Simulation summary

According to r2SCAN+rVV10, the reaction O-H* + RuO4 → O-RuO3(OH)* at a full inhibitor layer of butylphosphonic acid (bound by BuPO3H2 + OH* → PC4H10O3* + H2O; 3.4 per nm²), less one molecule per cell, on amorphous SiO2 film surface with an areal OH density of 4.1/nm² (1.45 nm² periodic slab model) (remark: an unconfirmed saddle; one patch of a glass that a learned potential made; the slab has a lower form) has a shorter reacting H-O distance at the transition state of 1.08 Å, a longer active H-O distance in the transition state of 1.40 Å and a reacting Ru–O bond distance at the saddle point of 2.25 Å.